Q: What does rev-vdW-DF2 give for a supported W5 cluster on SiO2(101) in the α-cristobalite phase (NH2 density 4.9 nm⁻²) (most stable configuration found, no reaction with the surface) (remark: the same calculation in r2SCAN+rVV10 missed its lab check; may include a change of the surface itself; rests on an intact structure that is metastable against reacting with the surface; a cluster reacted with the surface in this method; the surface is metastable, as it has a lower form)?
A: The cluster binding energy per atom vs. separated adatoms on the surface (positive = bound) is 3.97 eV, the detachment energy of one atom to an isolated adatom is 5.41 eV, the energy per atom above the bulk-metal reference is 3.53 eV, the E_b/n relative to isolated gas-phase atoms (positive = bound) is 5.20 eV and the fragmentation energy into adsorbed clusters of 3 and 2 atoms is 5.83 eV.

Q: What does DFT-PBEsol give for a 2-atom copper nucleus on the surface of monolayer WSe2 (most stable configuration found, no reaction with the surface) (remark: the same calculation in r2SCAN+rVV10 missed its lab check)?
A: The cluster binding energy per atom vs. separated adatoms on the surface (positive = bound) is 0.53 eV, the detachment energy of one atom to an isolated adatom is 1.05 eV, the energy per atom above the bulk-metal reference is 2.17 eV and the E_b/n relative to isolated gas-phase atoms (positive = bound) is 1.91 eV.

Task: estimate the RPBE result for Al3 cluster adsorbed on clean ZrN(100) (most stable configuration found, no reaction with the surface) (remark: the same calculation in r2SCAN+rVV10 missed its lab check).
Answer: cluster binding energy per atom vs. separated adatoms on the surface (positive = bound) 0.24 eV, detachment energy of one atom to an isolated adatom 0.21 eV, energy per atom above the bulk-metal reference 0.23 eV and E_b/n relative to isolated gas-phase atoms (positive = bound) 2.93 eV

Task: estimate the rev-vdW-DF2 result for a 3-atom Mo cluster on bare monoclinic HfO2(-111) (lowest form found, unreacted with the surface) (remark: the same calculation in r2SCAN+rVV10 missed its lab check; a much lower form may have been missed; rests on an intact structure that is metastable against reacting with the surface; the flat form isn't level).
Answer: cluster binding energy per atom vs. separated adatoms on the surface (positive = bound) 2.52 eV and detachment energy of one atom to an isolated adatom 3.30 eV

Q: What does RPBE give for Rh2 cluster on Cu(100) (most stable configuration found, no reaction with the surface) (remark: the same calculation in r2SCAN+rVV10 missed its lab check)?
A: The cluster binding energy per atom vs. separated adatoms on the surface (positive = bound) is 0.26 eV, the detachment energy of one atom to an isolated adatom is 0.53 eV, the energy per atom above the bulk-metal reference is 1.18 eV and the E_b/n relative to isolated gas-phase atoms (positive = bound) is 3.81 eV.

Q: What does rev-vdW-DF2 give for 6-atom Ti cluster on CH3-covered Si(111) with full coverage of one CH3 on each top-layer Si atom (most stable configuration found, no reaction with the surface) (remark: the same calculation in r2SCAN+rVV10 missed its lab check; an atom lies within the surface; may include a change of the surface itself; includes the cost of raising sunken adatoms to the surface; rests on an intact structure that is metastable against reacting with the surface)?
A: The cluster binding energy per atom vs. separated adatoms on the surface (positive = bound) is 0.68 eV and the detachment energy of one atom to an isolated adatom is 1.46 eV.

Q: What does DFT-PBEsol give for a 4-atom nickel nucleus on the surface of monolayer MoS2 (most stable configuration found, no reaction with the surface) (remark: the same calculation in r2SCAN+rVV10 missed its lab check)?
A: The cluster binding energy per atom vs. separated adatoms on the surface (positive = bound) is 0.11 eV, the detachment energy of one atom to an isolated adatom is 0.15 eV, the energy per atom above the bulk-metal reference is 1.30 eV, the E_b/n relative to isolated gas-phase atoms (positive = bound) is 4.15 eV and the fragmentation energy into adsorbed clusters of 2 and 2 atoms is 0.30 eV.

Task: estimate the RPBE result for a 2-atom Au cluster on bare tetragonal W2N(001), of the β-Mo2N type (lowest form found, unreacted with the surface) (remark: the same calculation in r2SCAN+rVV10 missed its lab check; the surface is metastable, as it has a lower form).
Answer: cluster binding energy per atom vs. separated adatoms on the surface (positive = bound) -0.52 eV, detachment energy of one atom to an isolated adatom -1.04 eV, energy per atom above the bulk-metal reference -0.13 eV and E_b/n relative to isolated gas-phase atoms (positive = bound) 2.59 eV

Q: What does RPBE give for a cluster of 6 Mo atoms on the clean Ta termination of θ-TaN(0001) (most stable configuration found, no reaction with the surface) (remark: the same calculation in r2SCAN+rVV10 missed its lab check; a larger cell may hold a lower, longer shape)?
A: The cluster binding energy per atom vs. separated adatoms on the surface (positive = bound) is 0.37 eV, the detachment energy of one atom to an isolated adatom is 0.49 eV, the energy per atom above the bulk-metal reference is 0.52 eV, the E_b/n relative to isolated gas-phase atoms (positive = bound) is 5.14 eV, the fragmentation energy into adsorbed clusters of 4 and 2 atoms is -0.08 eV and the fragmentation energy into adsorbed clusters of 3 and 3 atoms is 0.38 eV.

Q: What does r²SCAN+rVV10 give for a 6-atom Ir cluster on hydroxylated α-Al2O3(0001), with 15.3 bridging OH per nm² (lowest form found, unreacted with the surface) (remark: this method missed its lab check)?
A: The cluster binding energy per atom vs. separated adatoms on the surface (positive = bound) is 3.07 eV, the detachment energy of one atom to an isolated adatom is 4.51 eV, the energy per atom above the bulk-metal reference is 3.10 eV, the E_b/n relative to isolated gas-phase atoms (positive = bound) is 4.47 eV, the fragmentation energy into adsorbed clusters of 4 and 2 atoms is 4.55 eV and the fragmentation energy into adsorbed clusters of 3 and 3 atoms is 5.12 eV.

Q: What does rev-vdW-DF2 give for graphene with an adsorbed Mg_5 cluster (most stable configuration found, no reaction with the surface) (remark: the same calculation in r2SCAN+rVV10 missed its lab check; a larger cell may hold a lower, longer shape; a cluster came too near its periodic image)?
A: The cluster binding energy per atom vs. separated adatoms on the surface (positive = bound) is 0.22 eV, the detachment energy of one atom to an isolated adatom is 0.26 eV, the energy per atom above the bulk-metal reference is 0.99 eV, the E_b/n relative to isolated gas-phase atoms (positive = bound) is 0.38 eV and the fragmentation energy into adsorbed clusters of 3 and 2 atoms is 0.86 eV.

Q: What does DFT-PBEsol give for Pd3 cluster on W(110) (most stable configuration found, no reaction with the surface) (remark: the same calculation in r2SCAN+rVV10 missed its lab check)?
A: The cluster binding energy per atom vs. separated adatoms on the surface (positive = bound) is 0.10 eV, the detachment energy of one atom to an isolated adatom is 0.19 eV, the energy per atom above the bulk-metal reference is -0.68 eV and the E_b/n relative to isolated gas-phase atoms (positive = bound) is 5.13 eV.

Task: estimate the HSE06+D3(BJ)//r²SCAN+rVV10 result for a 2-atom Ti cluster on monolayer h-BN (lowest form found, unreacted with the surface) (remark: the same calculation in r2SCAN+rVV10 missed its lab check).
Answer: cluster binding energy per atom vs. separated adatoms on the surface (positive = bound) 0.50 eV, detachment energy of one atom to an isolated adatom 0.99 eV and E_b/n relative to isolated gas-phase atoms (positive = bound) 1.16 eV

Q: What does DFT-PBEsol give for Ir_2 on H-terminated Ge(100)-(2×1), one H per dimer atom (minimum-energy geometry found, adsorbate–surface reaction allowed) (remark: the same calculation in r2SCAN+rVV10 missed its lab check; may include a change of the surface itself; it reacts with the surface, and a lower structure may well be missing)?
A: The cluster binding energy per atom vs. separated adatoms on the surface (positive = bound) is 0.79 eV, the energy per atom above the bulk-metal reference is 1.36 eV and the E_b/n relative to isolated gas-phase atoms (positive = bound) is 7.02 eV.

Task: estimate the r²SCAN+rVV10 result for Ni_6/O-TiN(111) (full O layer on the next N sites) (most stable configuration found, no reaction with the surface) (remark: this method missed its lab check; an idealized termination).
Answer: cluster binding energy per atom vs. separated adatoms on the surface (positive = bound) 0.66 eV, detachment energy of one atom to an isolated adatom 0.88 eV, energy per atom above the bulk-metal reference 1.67 eV, E_b/n relative to isolated gas-phase atoms (positive = bound) 3.18 eV and fragmentation energy into adsorbed clusters of 3 and 3 atoms 1.11 eV

Task: estimate the r²SCAN+rVV10 result for W4 cluster on Rh(111) (most stable configuration found, no reaction with the surface) (remark: this method missed its lab check; the slab's magnetism may be an artefact).
Answer: cluster binding energy per atom vs. separated adatoms on the surface (positive = bound) 0.35 eV, detachment energy of one atom to an isolated adatom 0.58 eV, energy per atom above the bulk-metal reference 1.63 eV, E_b/n relative to isolated gas-phase atoms (positive = bound) 6.72 eV and fragmentation energy into adsorbed clusters of 2 and 2 atoms 1.79 eV

Task: estimate the DFT-PBEsol result for In6 cluster on Mo(110) (most stable configuration found, no reaction with the surface) (remark: the same calculation in r2SCAN+rVV10 missed its lab check; a larger cell may hold a lower, longer shape).
Answer: cluster binding energy per atom vs. separated adatoms on the surface (positive = bound) 0.23 eV, detachment energy of one atom to an isolated adatom 0.29 eV, E_b/n relative to isolated gas-phase atoms (positive = bound) 3.58 eV, fragmentation energy into adsorbed clusters of 4 and 2 atoms 0.30 eV and fragmentation energy into adsorbed clusters of 3 and 3 atoms 0.41 eV

Task: estimate the DFT-PBEsol result for a 6-atom Pd cluster on bare β-Mo2N(001) (lowest form found, unreacted with the surface) (remark: the same calculation in r2SCAN+rVV10 missed its lab check).
Answer: cluster binding energy per atom vs. separated adatoms on the surface (positive = bound) -0.08 eV, detachment energy of one atom to an isolated adatom -0.68 eV, energy per atom above the bulk-metal reference 0.06 eV, E_b/n relative to isolated gas-phase atoms (positive = bound) 4.39 eV and fragmentation energy into adsorbed clusters of 3 and 3 atoms 0.66 eV

Task: estimate the r²SCAN+rVV10 result for Au_6 on Ru(0001)-(2×2)-O (0.25 ML, hcp sites) (most stable configuration found, no reaction with the surface) (remark: this method missed its lab check; a larger cell may hold a lower, longer shape; the slab's magnetism may be an artefact).
Answer: cluster binding energy per atom vs. separated adatoms on the surface (positive = bound) 0.22 eV, detachment energy of one atom to an isolated adatom 0.34 eV, energy per atom above the bulk-metal reference 0.38 eV, E_b/n relative to isolated gas-phase atoms (positive = bound) 3.44 eV, fragmentation energy into adsorbed clusters of 4 and 2 atoms 0.41 eV and fragmentation energy into adsorbed clusters of 3 and 3 atoms 0.43 eV

Q: What does HSE06+D3(BJ)//r²SCAN+rVV10 give for Mo2 cluster adsorbed on clean InP(110) (minimum-energy geometry found, adsorbate–surface reaction allowed) (remark: the same calculation in r2SCAN+rVV10 missed its lab check; an atom lies within the surface; it reacts with the surface, and a lower structure may well be missing; the program warned about an electronic state)?
A: The cluster binding energy per atom vs. separated adatoms on the surface (positive = bound) is 0.34 eV and the E_b/n relative to isolated gas-phase atoms (positive = bound) is 3.86 eV.

Q: What does RPBE give for a 2-atom Mo cluster on Ir(111) (lowest form found, unreacted with the surface) (remark: the same calculation in r2SCAN+rVV10 missed its lab check)?
A: The cluster binding energy per atom vs. separated adatoms on the surface (positive = bound) is -0.07 eV, the detachment energy of one atom to an isolated adatom is -0.13 eV, the energy per atom above the bulk-metal reference is 1.13 eV and the E_b/n relative to isolated gas-phase atoms (positive = bound) is 4.52 eV.

Task: estimate the HSE06+D3(BJ)//r²SCAN+rVV10 result for a 4-atom Ir cluster on bare rutile TiO2(110) (lowest form found, unreacted with the surface) (remark: the same calculation in r2SCAN+rVV10 missed its lab check; depends on the slab's thickness).
Answer: cluster binding energy per atom vs. separated adatoms on the surface (positive = bound) 1.97 eV, E_b/n relative to isolated gas-phase atoms (positive = bound) 4.39 eV and fragmentation energy into adsorbed clusters of 2 and 2 atoms 2.64 eV

Q: What does r²SCAN+rVV10 give for W2 cluster on Pt(111) (most stable configuration found, no reaction with the surface) (remark: this method missed its lab check; the program warned about an electronic state)?
A: The cluster binding energy per atom vs. separated adatoms on the surface (positive = bound) is -0.12 eV, the detachment energy of one atom to an isolated adatom is -0.25 eV, the energy per atom above the bulk-metal reference is 2.11 eV and the E_b/n relative to isolated gas-phase atoms (positive = bound) is 6.25 eV.

Task: estimate the rev-vdW-DF2 result for Cu4 cluster adsorbed on clean GaN(10-10) (most stable configuration found, no reaction with the surface) (remark: the same calculation in r2SCAN+rVV10 missed its lab check; the flat form isn't level).
Answer: cluster binding energy per atom vs. separated adatoms on the surface (positive = bound) 0.56 eV, detachment energy of one atom to an isolated adatom 0.67 eV, energy per atom above the bulk-metal reference 0.84 eV, E_b/n relative to isolated gas-phase atoms (positive = bound) 2.76 eV and fragmentation energy into adsorbed clusters of 2 and 2 atoms 0.68 eV